H⁺ fragment ion production via e⁻ + AsH₂I → AsHI + H⁺ + 2e⁻ in the gas phase | B2GP-PLYP-D3(BJ)//ωB97X-D3(BJ) (remark: not checked against measurements) | thermodynamic threshold energy at 0 K 16.41 eV
fluorinated α-Al₂O₃(0001) with 15.3 F/nm², ligand transfer F* + AlCl(CH3)2 → Cl* + AlF(CH3)2, which hands Cl to a top Al atom (originally bonded to 3 O and 3 F; already with 2 Cl in place of as many F), 1.37 nm² cell | rev-vdW-DF2//r²SCAN+rVV10 (remark: not checked against measurements; a surface atom is also pulled from its site) | reaction energy before product desorption, relative to the separated reactants -0.10 eV